[DFT-PBE] Ge1 Hf1 S1 Se3, freestanding sheet: nearest-neighbor distance averaged over all atoms = 2.573 Å, vertical distance between the top and bottom atoms = 3.255 Å, cell length a = 7.140 Å, lattice constant b = 13.05 Å, mean Ge–neighbor distance (6 nearest neighbors) = 2.587 Å, mean Hf–neighbor distance (6 nearest neighbors) = 2.649 Å